Simulation summary

At the r2SCAN molecular dynamics level, the recoil ejection of MoCl from the surface of surface obtained by adding 2.5 Cl atoms per nm² to bare Mo(100) (8.093 eV outward recoil normal to the surface applied to all of MoCl including shared ligands, one trajectory, 9 Mo-Mo and 1 Cl-Mo bonds to the surface, Mo 2.12 Å below the highest atom, A = 0.79 nm², T = 0 K) shows a restoring force on the MoCl group at t = 15.98 fs of 3.91 eV/Å, a restoring force on the MoCl group at t = 33.83 fs of 3.00 eV/Å, a restoring force on the MoCl group at t = 54.13 fs of 2.25 eV/Å, a restoring force on the MoCl group at t = 77.26 fs of 1.75 eV/Å, a restoring force on the MoCl group at t = 102.59 fs of 1.43 eV/Å and a restoring force on the MoCl group at t = 137.41 fs of 1.06 eV/Å.